crystal & space group & theory & net magnetization [μB/atom] \\
\hline
Mn₅Rh₆Al & Immm, no. 71 & DFT (r2SCAN) & 0.00 \\
Ag₂Ta₂O₇ & Fd-3m, no. 227 & DFT (r2SCAN) & 0.18 \\